Calculated properties

compound  space group  system  theory  remark  P 2p XPS chemical shift relative to the defect-free host [eV]  initial-state contribution to the P 2p core-level shift relative to the perfect crystal [eV]  final-state term of the P 2p CLS (referenced to the defect-free bulk) [eV]
zinc-blende GaP  F-43m  interstitial H next to interstitial H, charge 0, atom: P with 4 Ga at 2.35 to 2.39 Å, 2.8 Å from the defect  r²SCAN ΔSCF  such values missed their lab check, which had only other elements; one k-point can split like atoms by about 0.3 eV  -0.05  -0.03  -0.02